Computed values

We ran rMS-RPBEl on the (100) CaAu2In2 surface (I4/mmm, No. 139) (film 6.5 angstroms in thickness) and found that its electron work function is 3.58 eV.
When ordered Cs1.5Rb0.5PdH2 (Amm2, No. 38) is calculated with PBEsol, the S-wave velocity of the polycrystalline material is 1.038 km s⁻¹ and the elastic-constant Debye temperature TD is 118.9 K.